- TaMo₅W₃ (space group Imm2): r2SCAN meta-GGA heat of formation -0.1 eV atom⁻¹
- Cd₃Mg₃Se₅Te (space group Cm): HSE06 hybrid DFT heat of formation -1.0 eV atom⁻¹